r²SCAN gives W impurity at the Sigma 11 (332) symmetric tilt boundary about [1$\bar{1}$0] in fcc Cu (replacing Cu at the most open boundary site, coverage of one solute atom per 1.20 nm²) (remark: this method missed its lab check) a segregation energy from a substitutional site in bulk Cu (negative if bound) of -0.21 eV.